Crystal & Case & Functional & Remark & Phonon frequency (below which 50% of the heat is carried) [THz] & Phonon mean free path (below which 50% of the heat is carried) [nm] \\
\hline
zinc-blende GaSb & B$_\text{Sb}$, defect charge -2, conc. 1E20 cm-3, temp. 300 K, relaxation-time approx., w/o free-carrier scattering & PBEsol (partly with r2SCAN force constants) + T-matrix and Boltzmann transport & the same calculation in r2SCAN missed its lab check on dopants that give free carriers; the defect's scattering is probably a little low; the host's gap nearly or wholly closes in this functional & 0.97 & 430 \\